hydroxylated (0001) surface of hexagonal La$_{2}$O$_{3}$ with 10.0 OH groups per nm², C atom (in C6H16HfN2; bonded to 3 H and N; one of 2 alike) of the adsorbed product of the step O-H* + O-Hf(NEtMe)3* → (O)2Hf(NEtMe)2* + HNEtMe (earlier: Hf(NEtMe)4 binds at O-H and loses NEtMe as HNEtMe), coverage 0.83 per nm²; r2SCAN ΔSCF on r2SCAN+rVV10 geometries (remark: not checked against measurements; one of several forms of this termination; the surface is metastable, as it has a lower form; the product may have lower forms; a little less sure, as it converged slowly); C 1s CLS referenced to C bonded to 3 H and N in free Hf(NMeEt)4, average of 4 like atoms: -1.74 eV; ΔE$_{FS}$(C 1s) vs. ⟨C(3 H, N)⟩ over 4 atoms in Hf(NEtMe)4(g): -0.78 eV